Calculated properties

| formula | case | theory | remark | result |
|---|---|---|---|---|
| a-SiO2 slab with 4.1 surface OH per nm² | tris(methylcyclopentadienyl)yttrium adsorbed, 1.45 nm² surface unit cell | transition-state theory on r²SCAN+rVV10 | not checked against measurements; one patch of a glass that a learned potential made; the slab has a lower form | Arrhenius activation energy of molecular desorption at 250 °C 1.29 eV; log10 of the prefactor of molecular desorption in s⁻¹ at 250 °C 19.5; log10(k_des/s⁻¹) for molecular desorption at 150 °C 4.1; log10(k_des/s⁻¹) for molecular desorption at 250 °C 7.1; log10(k_des/s⁻¹) for molecular desorption at 350 °C 9.1; log10(k_des/s⁻¹) for molecular desorption at 450 °C 10.5 |
| TiN(111):NH (one NH in each N site of the next layer to grow) | reaction N-H* + MoF6 → N-MoF5* + HF, 0.93 nm² surface unit cell, gas-phase pressure of 10 Pa | transition-state theory on rev-vdW-DF2//r²SCAN+rVV10 | this method missed its lab check on sticking probabilities | log10 kr (reverse reaction, kr in s⁻¹) at 250 °C -3.1; log10 γ (γ = reaction probability per collision) at 250 °C -5.6 |
| Cu2O(100) with 5.6×10¹⁴ cm⁻² bridging OH (copper native oxide model) | reaction [C2H5O]* + HfCl4 → Cl* + [C2H5O]HfCl3 at a full inhibitor layer of ethanol (bound by EtOH + OH* → C2H5O* + H2O; 5.6 per nm²), less one molecule per cell,, 1.43 nm² surface unit cell, gas-phase pressure of 10 Pa | transition-state theory on r²SCAN+rVV10 | not checked against measurements; from a constrained structure, not a true saddle; the top may be a constrained point on the way into the layer; with estimated vibrations | log10(k/s⁻¹) from the adsorbed state at 250 °C 3.3 |
| amorphous Al2O3 with 7.2 OH per nm², carrying the product of O-H* + Ru(EtCp)(dmpd) → O-Ru(EtCp)* + Hdmpd | H2 adsorbed, 1.11 nm² cell | optB88-vdW//r²SCAN+rVV10 | not checked against measurements; a bond of the adsorbed molecule is much longer than in the gas; one patch of a glass that a learned potential made; the slab has a lower form | E_ads of the molecule (negative = bound) -0.11 eV |
| clean, unfunctionalized surface of amorphous HfO2 | reaction Hf(NMe2)4 → Hf(NMe2)3* + NMe2* (Hf(NMe2)4 = tetrakis(dimethylamido)hafnium) at a full inhibitor layer of butanethiol (bound by BuSH → C4H9S* + H*; 0.8 per nm²), 1.19 nm² surface unit cell, gas-phase pressure of 10 Pa | transition-state theory on HSE06-D3(BJ)//r²SCAN+rVV10 | not checked against measurements; an unconfirmed saddle; one patch of a glass that a learned potential made; the product can fall back, so it assumes a further step that takes 1 s; with estimated vibrations | log10 of the net rate per site in s⁻¹ at 150 °C, for this reaction in the absence of competing ones -10.1; log10 of the net rate per site in s⁻¹ at 250 °C, for this reaction in the absence of competing ones -8.1; log10 of the net rate per site in s⁻¹ at 350 °C, for this reaction in the absence of competing ones -6.7 |
| hydroxylated wurtzite ZnO(0001), with 5.6 bridging OH per nm² | reaction Ru(dmbd)(CO)3 → RuC9H10O3* (in which the surface's O-H bond parts; Ru(dmbd)(CO)3 = tricarbonyl(2,3-dimethylbutadiene)ruthenium), 1.08 nm² cell | r²SCAN+rVV10 | the polar slab has an unscreened field | dTS(C–O) of the bond formed in the reaction 1.96 Å; O–H separation at the saddle point for the bond that breaks 0.98 Å; lower limit of the transition-state imaginary frequency 187 cm⁻¹; zero-point energy of the transition state less that of the separated reactants 0.02 eV |
| Ge(100)-(2×1), with one H on each dimer atom | bis(ethylcyclopentadienyl)ruthenium adsorbed, 1.28 nm² cell | ωB97M-V//r²SCAN+rVV10 | not checked against measurements | E_ads of the molecule (negative = bound) -0.80 eV |
| disordered RuO2 layer on Ru(0001), with 3.8 OH per nm² (a model of ruthenium's native oxide), carrying the product of MoCl5 → MoCl4* + Cl* | H2 adsorbed, 1.57 nm² surface unit cell | r²SCAN+rVV10 | a structure isn't fully relaxed; one patch of a glass that a learned potential made; the precursor's own reaction is doubtful | change in the surface-normal dipole moment per cell on adsorption, positive if its positive end is on the vacuum side 0.01 e Å; ΔΦ_ads -0.01 eV; ΔZPE for adsorption 0.05 eV; entropy change on adsorption (harmonic approximation, 250 °C, 1 bar) -68 J/(mol K) |
| bare Pt(111) | reaction Ru(tmm)(CO)3 → C7H5O3Ru* + H* (by C-H scission; Ru(tmm)(CO)3 = tricarbonyl(trimethylenemethane)ruthenium) at a full inhibitor layer of pyridine (bound by pyridine → C5H4N* + ½ H2; 4.2 per nm²), less one molecule per cell,, 1.67 nm² cell | r²SCAN+rVV10 | the inhibitors move aside, over an unknown barrier | d(C–H) of the reacting pair at the TS 1.58 Å; d(H–Pt) of the reacting pair at the TS 1.60 Å; d(C–Pt) of the reacting pair at the TS 2.22 Å |
| bare Cu(111) | reaction [C2H5S]* + Ru(EtCp)2 → EtCp* + [C2H5S]Ru(EtCp) (Ru(EtCp)2 = bis(ethylcyclopentadienyl)ruthenium) at a full inhibitor layer of ethanethiol (bound by EtSH → C2H5S* + ½ H2; 6.1 per nm²), 1.48 nm² cell, gas at 10 Pa | transition-state theory on optB88-vdW//r²SCAN+rVV10 | not checked against measurements; a higher saddle may lie on the way; a surface atom is drawn up, over an unknown barrier; an inhibitor lifts off the surface, over an unknown barrier; from a constrained structure, not a true saddle; with estimated vibrations | log10 γ (γ = reaction probability per collision) at 250 °C -34.9 |
| bare W(110) | reaction MoF6 → MoF5* + F* at a full inhibitor layer of butanethiol (bound by BuSH → C4H9S* + ½ H2; 6.1 per nm²), less one molecule per cell,, 1.48 nm² cell | optB88-vdW//r²SCAN+rVV10 | not checked against measurements; an unconfirmed saddle; the inhibitors move aside, over an unknown barrier; the reference layer relaxed to a lower form | apparent activation energy relative to the separated reactants -2.91 eV; surface reaction barrier starting from the adsorbed state -0.05 eV; shift of the transition-state energy by the inhibitor, inhibited less uninhibited surface, each at its best site -0.21 eV |
| bare rhodium(111) | reaction Hf(NMe2)4 → C8H23HfN4* + H* (by C-H scission; Hf(NMe2)4 = tetrakis(dimethylamido)hafnium) at a full inhibitor layer of butanethiol (bound by BuSH → C4H9S* + ½ H2; 7.0 per nm²), 0.99 nm² surface unit cell | rev-vdW-DF2//r²SCAN+rVV10 | not checked against measurements; a surface atom is drawn up, over an unknown barrier; from a constrained structure, not a true saddle; its electronic state is in doubt; r2SCAN+rVV10's magnetism here may be an artefact | apparent activation energy relative to the separated reactants 7.21 eV; surface reaction barrier starting from the adsorbed state 7.64 eV; shift of the transition-state energy by the inhibitor, inhibited less uninhibited surface, each at its best site 10.06 eV |
| bare ruthenium(0001) | reaction RuCp2 → C10H9Ru* + H* (by C-H scission; RuCp2 = bis(cyclopentadienyl)ruthenium) at a full inhibitor layer of ethanol (bound by EtOH → C2H5O* + ½ H2; 5.7 per nm²), 1.57 nm² surface unit cell | optB88-vdW//r²SCAN+rVV10 | not checked against measurements; an unconfirmed saddle; the inhibitors move aside, over an unknown barrier | surface reaction barrier starting from the adsorbed state 1.50 eV |
| bare TiC(100) surface | reaction C4H9S* → C4H9* + S* at a full inhibitor layer of butanethiol (bound by BuSH → C4H9S* + H*; 2.5 per nm²), 1.21 nm² surface unit cell | r²SCAN+rVV10 | - | transition-state Bader charge of the reacting Ti atom 1.77 e; transition-state Bader charge of the reacting C atom -0.11 e; transition-state Bader charge of the reacting S atom -0.38 e |
| amorphous MoO3 with an OH density of 4.1 nm⁻², as a model of native Mo oxide | tricarbonyl(trimethylenemethane)ruthenium adsorbed on a full inhibitor layer of pyridine (bound by pyridine → C5H4N* + H*; 2.0 per nm²), less one molecule per cell,, 1.46 nm² surface unit cell | optB88-vdW//r²SCAN+rVV10 | not checked against measurements; one patch of a glass that a learned potential made | E_ads of the molecule (negative = bound) -0.92 eV |
| amorphous TiO2 with 4.1 OH per nm² after the reaction O-H* + MoCp2H2 → O-MoH(C5H5)2* + H2 | H2 adsorbed, 1.46 nm² surface unit cell | transition-state theory on r²SCAN+rVV10 | not checked against measurements; one patch of a glass that a learned potential made | log10 of the prefactor of molecular desorption in s⁻¹ at 250 °C 12.3; log10(k_des/s⁻¹) for molecular desorption at 150 °C 12.3; log10(k_des/s⁻¹) for molecular desorption at 250 °C 12.4; log10(k_des/s⁻¹) for molecular desorption at 350 °C 12.3; log10(k_des/s⁻¹) for molecular desorption at 450 °C 12.3 |
| β-Si3N4(0001) with 6.0 Cl and 6.0 NH per nm² | reaction Cl* + Hf(NEtMe)4 → NEtMe* + HfCl(NEtMe)3 (Hf(NEtMe)4 = tetrakis(ethylmethylamido)hafnium), 1.50 nm² cell | r²SCAN+rVV10 | - | dTS(Hf–Cl) of the bond formed in the reaction 2.68 Å; dTS(N–Si) of the bond formed in the reaction 2.41 Å; Cl–Si separation at the saddle point for the bond that breaks 2.34 Å; Hf–N separation at the saddle point for the bond that breaks 2.30 Å; lower limit of the transition-state imaginary frequency 91 cm⁻¹; zero-point energy of the transition state less that of the separated reactants 0.13 eV |
| bare molybdenum(110) | MoCl5 adsorbed on a full inhibitor layer of benzoic acid (bound by PhCOOH → C7H5O2* + ½ H2; 2.0 per nm²), less one molecule per cell,, 1.54 nm² surface unit cell | optB88-vdW//r²SCAN+rVV10 | not checked against measurements; the adsorbed precursor has a lower state, perhaps behind a barrier | E_ads of the molecule (negative = bound) -6.10 eV |
| a-Si2N2O (NH2: 1.7 nm⁻², OH: 3.4 nm⁻², NH: 3.4 nm⁻²) | bis(ethylbenzene)molybdenum adsorbed, 1.18 nm² surface unit cell | r²SCAN+rVV10 | one patch of a glass that a learned potential made; the slab has a lower form | minimum interatomic distance between Mo of the adsorbed molecule and H of the substrate surface 3.00 Å; q_Bader of the adsorbed molecule 0.04 e |
| a-InGaZnO4 slab with 6.9 surface OH per nm² | reaction [C6H5N]H* + Ru(EtCp)2 → [C6H5N]Ru(EtCp)* + EtCpH (Ru(EtCp)2 = bis(ethylcyclopentadienyl)ruthenium) at a full inhibitor layer of aniline (bound by aniline + OH* → C6H6N* + H2O; 4.3 per nm²), less one molecule per cell,, 1.16 nm² surface unit cell, gas-phase pressure of 10 Pa | transition-state theory on rev-vdW-DF2//r²SCAN+rVV10 | not checked against measurements; a higher saddle may lie on the way; crowded by its periodic images; one patch of a glass that a learned potential made; the slab has a lower form; with estimated vibrations | log10(k/s⁻¹) from the adsorbed state at 250 °C -26.1 |